Crystal	Symmetry	System	Theory	Result
Lu3Ga2Al2N7	R3m, rhombohedral	-	DD-r2SCANH+SOC	calculated direct gap E_g,dir 2.329 eV
Zr3TiSe8	Cmmm, orthorhombic	+3% uniaxial strain along [010], other dimensions held	HSE	calculated direct gap E_g,dir 0.647 eV; E_strain 9.885 meV per atom; σ (uniaxial, tension positive) 4.056 GPa
H8NC3Cl	P21/c	+1.2% uniaxial strain along [010]	vdW-DF3-opt2	calculated direct gap E_g,dir 5.428 eV
C4Cl4S3	P-1	-	GW (G₀W₀@PBE)	calculated direct gap E_g,dir 4.597 eV